Simulation summary

B2 TiCo (110) surface (Pm3̄m, No. 221)
functional: DFT-r2SCAN
workfunction: 4.17 eV

Sc₂O (011̄2) surface (P3̄m1, No. 164)
functional: r2SCAN+rVV10
workfunction: 3.30 eV

GdAl (Pbcm), (001) surface
functional: DFT-r2SCAN
workfunction: 3.66 eV

AcSi (010) surface (Cmcm, No. 63)
functional: r2SCAN+rVV10
workfunction: 2.38 eV

Ti₆BN₃ (201̄) surface (P2₁/m, No. 11)
functional: DFT-r2SCAN
workfunction: 4.30 eV

ScCuAl₂ (110) surface (Fm3̄m, No. 225)
functional: DFT-r2SCAN
workfunction: 3.35 eV

Y₃HfN₄ (011̄8) surface (R3̄m, No. 166)
functional: DFT-r2SCAN
workfunction: 1.78 eV

Cr₂VMo₂O₁₂ (011) surface (Pbcn, No. 60)
functional: DFT-r2SCAN
workfunction: 6.88 eV

NaSc₂S₃ (101̄0) surface (P6₃/mmc, No. 194)
functional: DFT-r2SCAN
workfunction: 2.80 eV

TiTa3S6 (Cmcm), (010) surface
functional: r2SCAN+rVV10
workfunction: 4.09 eV

Pt6Al3Ge2Si (P21), (100) surface
functional: DFT-PBEsol
workfunction: 4.71 eV

Sr₂Pd₆Si (202̄5) surface (R3̄m, No. 166)
functional: DFT-r2SCAN
workfunction: 3.73 eV